Computed values

detailed balance with unit sticking on rev-vdW-DF2 predicts that HI adsorbed on Ir(111) (remark: this method missed its lab check on binding energies; some starts fell apart, so it may be short-lived) has a log10 of the desorption rate constant in s⁻¹ (200 °C) of 7.5, a log10 of the desorption rate constant in s⁻¹ (300 °C) of 8.7 and a log10 of the desorption rate constant in s⁻¹ (400 °C) of 9.5.